## BaSrAuAs (space group F-43m)
LDA results
lowest Γ-point phonon frequency excluding acoustic modes (imaginary reported as negative): 63.04 cm-1